r2SCAN+rVV10 + SOC predicts that Re on Zr's site in free-standing monolayer ZrNCl (β) (remark: depends on the cell's size; such values missed their lab check) has a donor level (+/0) above Ev of 1.75 eV, a donor level (+/0) below Ec of 0.44 eV, a vacuum-aligned ε(+1/0) of -5.19 eV, an acceptor level (0/-) above Ev of 2.31 eV, an acceptor level (0/-) below Ec of -0.12 eV and a vacuum-aligned ε(0/-1) of -4.64 eV.